transition-state theory on r²SCAN+rVV10 with PBEsol's prefactor gives isolated Ni(ads) at step B (triangular microfacet) of Pt(111) (remark: this method missed its lab check on barriers; the slab's magnetism may be an artefact) an intralayer hop rate per path on the terrace, 25 °C of 4.6e+07 s⁻¹, an intralayer hop rate per path on the terrace, 100 °C of 4.3e+08 s⁻¹, an intralayer hop rate per path on the terrace, 250 °C of 5.5e+09 s⁻¹ and an intralayer hop rate per path on the terrace, 400 °C of 2.2e+10 s⁻¹.